Calculated properties

Within ωB97M-V//ωB97X-D3(BJ), gaseous InCl(NMe2) (name: chloro(dimethylamido)indium) is found to have an E<sub>cation</sub>(relaxed, weakly bound fragments) − E<sub>cation</sub>(neutral geometry) of -3.18 eV and an energy change of the anion on relaxation from the neutral geometry of -0.86 eV.

Within ωB97M-V//ωB97X-D3(BJ), gaseous C2F3 (name: trifluorovinyl radical) (remark: a ground state's spin is unsure) is found to have a cation energy change on optimisation from the neutral molecule's geometry of -0.55 eV.

Within ωB97M-V//ωB97X-D3(BJ), gaseous Ru(CO)4(PMe3) (name: tetracarbonyl(trimethylphosphine)ruthenium) is found to have a cation energy change on optimisation from the neutral molecule's geometry of -1.05 eV.

Within ωB97M-V//ωB97X-D3(BJ), gaseous CH2SiH3 (name: silylmethyl radical) is found to have a cation relaxation energy (E<sub>rearranged</sub> − E<sub>neutral</sub> geometry) of -2.56 eV and an energy change of the anion on relaxation from the neutral geometry of -0.26 eV.

Within ωB97M-V//ωB97X-D3(BJ), gaseous AsO(OH)2 (name: dihydroxooxoarsenic) (remark: spin-contaminated) is found to have a cation energy change on optimisation from the neutral molecule's geometry of -1.37 eV.

Within ωB97M-V//ωB97X-D3(BJ), gaseous W(CO)(PH3) (name: carbonyl(phosphine)tungsten) is found to have a cation energy change on optimisation from the neutral molecule's geometry of -0.55 eV.

gaseous GaH(NMe2)2 (name: bis(dimethylamido)hydridogallium) was studied in ωB97M-V//ωB97X-D3(BJ), where its cation energy change on optimisation from the neutral molecule's geometry equals -0.28 eV.

Within ωB97M-V//ωB97X-D3(BJ), gaseous CuH(dmap) (name: (1-dimethylamino-2-propoxo)hydridocopper) is found to have a cation relaxation energy (E<sub>rearranged</sub> − E<sub>neutral</sub> geometry) of -3.38 eV and an energy change of the anion on relaxation from the neutral geometry of -0.45 eV.

Within ωB97M-V//ωB97X-D3(BJ), gaseous SbCl2(OMe) (name: dichloro(methoxo)antimony) is found to have a cation energy change on optimisation from the neutral molecule's geometry of -0.66 eV.

gaseous Sn(OH)(OiPr) (name: hydroxo(isopropoxo)tin) was studied in ωB97M-V//ωB97X-D3(BJ), where its cation energy change on optimisation from the neutral molecule's geometry equals -0.57 eV and its energy change of the anion on relaxation from the neutral geometry equals -0.20 eV.

Within ωB97M-V//ωB97X-D3(BJ), gaseous AsF2Cl (name: chlorodifluoroarsine) is found to have a cation energy change on optimisation from the neutral molecule's geometry of -0.36 eV.

Within ωB97M-V//ωB97X-D3(BJ), gaseous Se(OEt)2 (name: diethoxoselenium) is found to have a cation energy change on optimisation from the neutral molecule's geometry of -0.47 eV.

gaseous SnClI2 (name: chlorodiiodotin) was studied in ωB97M-V//ωB97X-D3(BJ), where its cation energy change on optimisation from the neutral molecule's geometry equals -0.77 eV and its energy change of the anion on relaxation from the neutral geometry equals -0.75 eV.

gaseous tBuOH (name: tert-butanol) was studied in ωB97M-V//ωB97X-D3(BJ), where its cation energy change on optimisation from the neutral molecule's geometry equals -0.51 eV.

gaseous NbCl5(OH2) (name: aquapentachloroniobium) was studied in ωB97M-V//ωB97X-D3(BJ), where its cation energy change on optimisation from the neutral molecule's geometry equals -1.00 eV and its energy change of the anion on relaxation from the neutral geometry equals -0.43 eV.

Within ωB97M-V//ωB97X-D3(BJ), gaseous Hf(OMe)2 (name: dimethoxohafnium) is found to have a cation energy change on optimisation from the neutral molecule's geometry of -0.45 eV.

gaseous Te(NCO)2 (name: bis(isocyanato)tellurium) was studied in ωB97M-V//ωB97X-D3(BJ), where its cation energy change on optimisation from the neutral molecule's geometry equals -0.32 eV and its energy change of the anion on relaxation from the neutral geometry equals -1.73 eV.

gaseous SnEt (name: ethyltin) was studied in ωB97M-V//ωB97X-D3(BJ), where its cation energy change on optimisation from the neutral molecule's geometry equals -0.04 eV and its energy change of the anion on relaxation from the neutral geometry equals -0.04 eV.

Within ωB97M-V//ωB97X-D3(BJ), gaseous NF2Br (name: bromodifluoroamine) is found to have a cation energy change on optimisation from the neutral molecule's geometry of -0.72 eV and an energy change on geometry relaxation after vertical electron attachment to the neutral (anion breaks into loosely associated fragments) of -1.89 eV.

gaseous SnCl2 (name: tin dichloride) was studied in ωB97M-V//ωB97X-D3(BJ), where its cation energy change on optimisation from the neutral molecule's geometry equals -0.25 eV and its energy change of the anion on relaxation from the neutral geometry equals -0.22 eV.

Within ωB97M-V//ωB97X-D3(BJ), gaseous SeF3 (name: selenium trifluoride) is found to have a cation energy change on optimisation from the neutral molecule's geometry of -2.50 eV and an energy change of the anion on relaxation from the neutral geometry of -0.55 eV.

gaseous SeMe(CF3) (name: methyl(trifluoromethyl)selenium) was studied in ωB97M-V//ωB97X-D3(BJ), where its cation energy change on optimisation from the neutral molecule's geometry equals -0.19 eV.

Within ωB97M-V//ωB97X-D3(BJ), gaseous YOF (name: fluorooxoyttrium) is found to have a cation energy change on optimisation from the neutral molecule's geometry of -0.57 eV and an energy change of the anion on relaxation from the neutral geometry of -0.06 eV.

Within ωB97M-V//ωB97X-D3(BJ), gaseous W(vinyl)F5 (name: pentafluoro(vinyl)tungsten) is found to have a cation relaxation energy (E<sub>rearranged</sub> − E<sub>neutral</sub> geometry) of -1.72 eV and an energy change of the anion on relaxation from the neutral geometry of -0.43 eV.

gaseous InCl(NMe3) (name: chloro(trimethylamine)indium) was studied in ωB97M-V//ωB97X-D3(BJ), where its cation energy change on optimisation from the neutral molecule's geometry equals -0.41 eV.

gaseous NbMe4 (name: tetramethylniobium) was studied in ωB97M-V//ωB97X-D3(BJ), where its cation energy change on optimisation from the neutral molecule's geometry equals -0.34 eV and its energy change of the anion on relaxation from the neutral geometry equals -0.33 eV.

Within ωB97M-V//ωB97X-D3(BJ), gaseous CdF (name: cadmium monofluoride) is found to have a cation energy change on optimisation from the neutral molecule's geometry of -0.09 eV and an energy change of the anion on relaxation from the neutral geometry of -0.13 eV.

Within ωB97M-V//ωB97X-D3(BJ), gaseous MoCpCl2 (name: dichloro(cyclopentadienyl)molybdenum) is found to have a cation energy change on optimisation from the neutral molecule's geometry of -0.36 eV and an energy change of the anion on relaxation from the neutral geometry of -0.13 eV.

Within ωB97M-V//ωB97X-D3(BJ), gaseous ZnMe(NMe2) (name: (dimethylamido)(methyl)zinc) (remark: a structure keeps a stray imaginary mode) is found to have a cation energy change on optimisation from the neutral molecule's geometry of -0.18 eV.

Within ωB97M-V//ωB97X-D3(BJ), gaseous TaCl3(OtBu) (name: (tert-butoxo)trichlorotantalum) is found to have a cation energy change on optimisation from the neutral molecule's geometry of -0.88 eV.

gaseous TiCpBr3 (name: tribromo(cyclopentadienyl)titanium) was studied in ωB97M-V//ωB97X-D3(BJ), where its cation energy change on optimisation from the neutral molecule's geometry equals -0.19 eV and its energy change of the anion on relaxation from the neutral geometry equals -0.44 eV.

gaseous Rh(PMe3) (name: (trimethylphosphine)rhodium) was studied in ωB97M-V//ωB97X-D3(BJ), where its cation energy change on optimisation from the neutral molecule's geometry equals -0.20 eV.